Calculated properties

monoclinic RhPd₅Pt₄ [C2/m] by r2SCAN → saturation magnetic polarisation Js 0.35 T, spin polarisation P(EF) -20 %
monoclinic Ba₂Mg₃Ga₂ [C2/m] by r2SCAN → intraband plasma frequency 3.26 eV, rms band velocity at the Fermi level 5.15 ×10⁵ m/s, ρ0 × λ 25.4 ×10⁻¹⁶ Ω m², ωp,min 2.27 eV, plasma frequency along the direction where it is highest 3.72 eV, ρ × λ (best axis) 19.6 ×10⁻¹⁶ Ω m²
monoclinic CrSn₂F₆ [C2/c] by r2SCAN+U+rVV10 → Cr spin moment magnitude (with SOC) 3.12 μ_B, total spin magnetic moment with spin-orbit coupling 4.00 μB per formula unit
V5Ge2Si [I4/mcm] by r2SCAN → Fermi-level DOS projected onto V 3d orbitals (per eV per V atom) 0.65, Fermi-level DOS projected onto Ge 4s orbitals (per eV per Ge atom) 0.005, Fermi-level DOS projected onto Ge 4p orbitals (per eV per Ge atom) 0.074, Fermi-level DOS projected onto Si 3p orbitals (per eV per Si atom) 0.054